DFT results

[PBEsol] Zn3S2Se (P31m), Sb substitutional on Zn (next to 4 S), Sb doping level: 5.56%: net magnetic moment of the simulation cell (spin only) = 0.994 Bohr magnetons, largest on-site spin moment = 0.259 Bohr magnetons
[MS2] Sc2S3 (C2/c), neutral missing Sc atom (site 1 of 2), 30-atom host supercell: net magnetic moment of the simulation cell (spin only) = 2.938 Bohr magnetons, largest on-site spin moment = 0.322 Bohr magnetons
[r2SCAN] Rb2NaHoF6 (I4/m), Y substitutional on Ho, 1/4 substitution: net magnetic moment of the simulation cell (spin only) = 12 Bohr magnetons, largest on-site spin moment = 3.889 Bohr magnetons
[vdW-DF-C09] Ba3Ti2MnO9 (P-3m1), neutral O self-interstitial, 45-atom host supercell: net magnetic moment of the simulation cell (spin only) = 9 Bohr magnetons, largest on-site spin moment = 2.509 Bohr magnetons
[rVV10] C3N (Cmmm), S substitutional on N, S doping level: 6.25%: net magnetic moment of the simulation cell (spin only) = 0.943 Bohr magnetons, largest on-site spin moment = 0.350 Bohr magnetons
[r2SCAN] TaNiGa (F-43m), neutral missing Ga atom, 24-atom host supercell (remark: doubtful: the moment doesn't fit the electron count, so bands are partly filled on this k-mesh): net magnetic moment of the simulation cell (spin only) = 1.281 Bohr magnetons, largest on-site spin moment = 0.151 Bohr magnetons
[PBEsol] Li2SnI4 (P-1), Bi substituting for Sn, 1 in 5: net magnetic moment of the simulation cell (spin only) = 1 Bohr magnetons, largest on-site spin moment = 0.475 Bohr magnetons
[r2SCAN] PtOF2, Se substitutional on F (2-fold site) in a sheet, 1/16 substitution: net magnetic moment of the simulation cell (spin only) = 1 Bohr magnetons, largest on-site spin moment = 0.532 Bohr magnetons
[vdW-DF] MgTe (R-3m), As substitutional on Te, 1/14 substitution: net magnetic moment of the simulation cell (spin only) = 0.998 Bohr magnetons, largest on-site spin moment = 0.479 Bohr magnetons
[PBEsol] MgMn5O8 (I-4m2), Mo substitutional on Mn (site 1 of 2), 1/10 substitution (remark: not the ground state; doubtful: the moment doesn't fit the electron count, so bands are partly filled on this k-mesh): net magnetic moment of the simulation cell (spin only) = 36.88 Bohr magnetons, largest on-site spin moment = 4.320 Bohr magnetons
[PBEsol] L12 PdCu3 (Pm-3m), Co substitutional on Pd, 1/8 substitution (remark: doubtful): net magnetic moment of the simulation cell (spin only) = 1.526 Bohr magnetons
[r2SCAN+rVV10] Mg3CrN4 (Pmn21), C substituting for N (site 2 of 3), 1 in 16: net magnetic moment of the simulation cell (spin only) = 1 Bohr magnetons, largest on-site spin moment = 0.366 Bohr magnetons
[r2SCAN+rVV10] Cd5Zn2S6Se (R3m), neutral missing Cd atom (site 2 of 5), 42-atom host supercell (remark: doubtful: the moment doesn't fit the electron count, so bands are partly filled on this k-mesh): net magnetic moment of the simulation cell (spin only) = 1.244 Bohr magnetons, largest on-site spin moment = 0.238 Bohr magnetons
[r2SCAN] CaGeP2O8 (C2/c), neutral P self-interstitial, 48-atom host supercell: net magnetic moment of the simulation cell (spin only) = 1 Bohr magnetons, largest on-site spin moment = 0.250 Bohr magnetons
[PBEsol] In7Te10 (R32), Ni substitutional on In (site 1 of 3), 1/14 substitution (remark: doubtful): net magnetic moment of the simulation cell (spin only) = 0.198 Bohr magnetons, largest on-site spin moment = 0.052 Bohr magnetons
[PBEsol] calcium titanate-type MgAl2O4, Pt substitutional on Al, 1/12 substitution: net magnetic moment of the simulation cell (spin only) = 1 Bohr magnetons, largest on-site spin moment = 0.536 Bohr magnetons
[r2SCAN] Ga3AlBAs5 (Cm), Fe substitutional on Ga (site 2 of 3), 1/15 substitution: net magnetic moment of the simulation cell (spin only) = 5 Bohr magnetons, largest on-site spin moment = 3.548 Bohr magnetons
[MS-B86bl] CaCO3-IIIb (P-1), neutral missing Ca atom (8-fold site), 40-atom host supercell: net magnetic moment of the simulation cell (spin only) = 2 Bohr magnetons, largest on-site spin moment = 0.252 Bohr magnetons
[r2SCAN] Rb2CuAuCl2Br4 (I4/mmm), Te substitutional on Br, 1/12 substitution: net magnetic moment of the simulation cell (spin only) = 1 Bohr magnetons, largest on-site spin moment = 0.474 Bohr magnetons
[r2SCAN] wurtz-stannite Ag2CdSiS4, Nb substitutional on Ag, 1/8 substitution: net magnetic moment of the simulation cell (spin only) = 3.926 Bohr magnetons, largest on-site spin moment = 2.011 Bohr magnetons
[r2SCAN] Sc2CrIr5B2 (P4/mbm), V substituting for Cr, 1 in 4 (remark: doubtful): net magnetic moment of the simulation cell (spin only) = 10.28 Bohr magnetons
[PBEsol] HfSiO4 (I41/amd), V substituting for Hf, 25% V: net magnetic moment of the simulation cell (spin only) = 1 Bohr magnetons, largest on-site spin moment = 0.915 Bohr magnetons
[r2SCAN+D3(BJ)] Ba4PtO6 (R-3c), neutral Ba self-interstitial, 44-atom host supercell: net magnetic moment of the simulation cell (spin only) = 2 Bohr magnetons, largest on-site spin moment = 0.460 Bohr magnetons
[r2SCAN] Pb3TiO5 (P21), Ag substituting for Pb (site 2 of 3), 16.7% Ag: net magnetic moment of the simulation cell (spin only) = 1 Bohr magnetons, largest on-site spin moment = 0.433 Bohr magnetons
[PBEsol] Sr4IrO6 (R-3c), Cl substitutional on O, Cl doping level: 8.33%: net magnetic moment of the simulation cell (spin only) = 1 Bohr magnetons, largest on-site spin moment = 0.337 Bohr magnetons
[HSE06] K2PbCr2O8 (R-3m), neutral missing O atom (site 1 of 2), 26-atom host supercell: net magnetic moment of the simulation cell (spin only) = 2 Bohr magnetons, largest on-site spin moment = 2.172 Bohr magnetons
[PBEsol] YScIn2N4 (P2/m), Pb substitutional on Sc, 1/4 substitution (remark: doubtful): net magnetic moment of the simulation cell (spin only) = 0.081 Bohr magnetons, largest on-site spin moment = 0.014 Bohr magnetons
[HSE06] In6Ga2PtO8 (Fm-3m), Pb substitutional on In, 1/12 substitution (remark: doubtful): net magnetic moment of the simulation cell (spin only) = 0.000 Bohr magnetons, largest on-site spin moment = 0.000 Bohr magnetons
[PBEsol] Li3NbO4 (I-43m), Sn substituting for Nb, 1 in 4: net magnetic moment of the simulation cell (spin only) = 0.999 Bohr magnetons, largest on-site spin moment = 0.163 Bohr magnetons
[r2SCAN] K2PdS2 (Immm), Cu substituting for Pd, 1 in 7: net magnetic moment of the simulation cell (spin only) = 1 Bohr magnetons, largest on-site spin moment = 0.385 Bohr magnetons
[r2SCAN] WO3 (Pm-3m), Re substitutional on W, 1/8 substitution (remark: doubtful): net magnetic moment of the simulation cell (spin only) = 0.333 Bohr magnetons, largest on-site spin moment = 0.062 Bohr magnetons
[PBEsol] Mg5ZnO6 (P-3m1), In substitutional on Zn, 1/4 substitution (remark: doubtful): net magnetic moment of the simulation cell (spin only) = 0.120 Bohr magnetons, largest on-site spin moment = 0.016 Bohr magnetons